Pd₂PtAu in P4/mmm, tetragonal by MN15-L => near-Fermi-level density of states (DOS, window half-width ≈ 0.2 eV) 1.364 states/eV per atom, mean carrier speed at the Fermi energy 2.827 10⁵ m/s
BaSrCdTeO6 in Cm by PBEsol => ⟨d⟩ from the Cd site to its 6 NNs 2.258 Å